| Compound | Symmetry | Functional | ΔEf [eV per atom] |
|---|---|---|---|
| Sc4NS2 | Cmmm | r²SCAN | -1.75 |
| Sm2UN4 | Pbam | r²SCAN | -1.77 |
| Pt3Ga2Bi | Cmcm | r²SCAN | -0.51 |
| Na2NpSnSe4 | P2/m | r²SCAN+rVV10 | -1.27 |